According to r2SCAN+rVV10, Pmn21-HfO2 (polar orthorhombic) as a freestanding (110) slab 8 cation layers thick (indexed on a 3.4 × 5.1 × 3.8 Å cell, bare) (remark: not checked against measurements) has an average Bader charge on the cations of cation plane 1, counting inwards from the surface (mean of the two sides) of 2.64 e, an average Bader charge on the cations of cation plane 2, counting inwards from the surface (mean of the two sides) of 2.66 e, an average Bader charge on the cations of cation plane 3, counting inwards from the surface (mean of the two sides) of 2.66 e and an average Bader charge on the cations of cation plane 4, counting inwards from the surface (mean of the two sides) of 2.66 e.
At the r2SCAN+rVV10 level, a free-standing (111) film of 4 cation layers cut from polar orthorhombic (Pca21) Hf0.5Zr0.5O2 (polar axis c, Hf and Zr in alternate planes, with 1 × (OH⁻ added on the positive face and H⁺ added on the negative face) per 45 Å² cell) (remark: not checked against measurements) shows an average cation Bader charge in cation layer 1 (counted from the positive polar surface) of 2.65 e, an average cation Bader charge in cation layer 2 (counted from the positive polar surface) of 2.67 e, an average cation Bader charge in cation layer 3 (counted from the positive polar surface) of 2.68 e and an average cation Bader charge in cation layer 4 (counted from the positive polar surface) of 2.65 e.
According to r2SCAN+rVV10, a vacuum-separated ZrO2 (001) slab containing 6 cation planes and constructed from the non-centrosymmetric orthorhombic structure (space group Pca2_1) (polar axis c, with 4 H2O taken up on each face per 27 Å² cell, faces named by its polarization as cut) (remark: not checked against measurements; the film left that phase as it relaxed, and what it became depends on the search) has an average cation Bader charge in cation layer 1 (counted from the positive polar surface) of 2.70 e, an average cation Bader charge in cation layer 2 (counted from the positive polar surface) of 2.68 e, an average cation Bader charge in cation layer 3 (counted from the positive polar surface) of 2.68 e, an average cation Bader charge in cation layer 4 (counted from the positive polar surface) of 2.68 e, an average cation Bader charge in cation layer 5 (counted from the positive polar surface) of 2.68 e and an average cation Bader charge in cation layer 6 (counted from the positive polar surface) of 2.70 e.
At the r2SCAN+rVV10 level, a free-standing fluorite-type CeO2 (Fm-3m) nanosheet with (110) faces and 8 cation layers (with 2 HF taken up on each face per 42 Å² cell) (remark: not checked against measurements; sensitive to the arrangement of H) shows a mean cation Bader charge Q_B in cation layer 1 from the higher-vacuum-level side of 2.43 e, a mean cation Bader charge Q_B in cation layer 2 from the higher-vacuum-level side of 2.39 e, a mean cation Bader charge Q_B in cation layer 3 from the higher-vacuum-level side of 2.39 e, a mean cation Bader charge Q_B in cation layer 4 from the higher-vacuum-level side of 2.38 e, a mean cation Bader charge Q_B in cation layer 5 from the higher-vacuum-level side of 2.38 e and a mean cation Bader charge Q_B in cation layer 6 from the higher-vacuum-level side of 2.39 e.
According to r2SCAN+rVV10, a freestanding 3-cation-layer (010) slab cleaved from bulk C2/m β-Ga2O3 (indexed on a 12.2 × 3.0 × 5.8 Å cell, bare) (remark: not checked against measurements; the film left that phase as it relaxed, and what it became depends on the search) has an average Bader charge on the cations of cation plane 1, counting inwards from the surface (mean of the two sides) of 1.89 e and an average Bader charge on the cations of cation plane 2, counting inwards from the surface (mean of the two sides) of 1.92 e.